Si(111)/V3Si interface
functional: DFT-r2SCAN
interfacial energy per unit area (γ_int): 0.81 J/m2

cubic ZnSe(110)/tetragonal AlInP2(100) [zincblende (110)], coincidence cell 3
functional: r²SCAN+rVV10 with HSE06 band edges
remark: this method missed its lab check
VBO (ZnSe relative to AlInP2): -0.42 eV
CBO (ZnSe relative to AlInP2): -0.27 eV

post-perovskite CaPtO3(010)/tetragonal MgF2(100)
functional: r²SCAN+rVV10 with HSE06 band edges
VBO (CaPtO3 relative to MgF2): 5.70 eV
CBO (CaPtO3 relative to MgF2): -0.83 eV

arsenene/MoSi2N4 heterobilayer
functional: HSE06 with r²SCAN's spin-orbit shift
calculated energy gap of MoSi2N4: 2.396 eV
calculated energy gap of arsenene: 2.117 eV